Calculations on MoPt2 in Immm, No. 71 (under biaxial strain of +1.6% in the (100) plane, other dimensions fixed) with r²SCAN yield a wavenumber of the lowest-lying optical phonon at the Brillouin zone centre (negative if imaginary) of 99.40 cm⁻¹.
Calculations on IrRu in I4_1/amd, No. 141 with PBEsol yield a V/N of 13.7 Å^3/atom.
With PET-MAD-S 1.6+D3(BJ) (machine-learned potential), we obtain for 1T-GeS2 in P-3m1, No. 164 a total-energy difference E − E_I-42d of 107.0 meV per atom.
With PBEsol, we obtain for Cr4N in Cmmm (at 5 GPa) a wavenumber of the lowest-lying optical phonon at the Brillouin zone centre (negative if imaginary) of 64.88 cm⁻¹.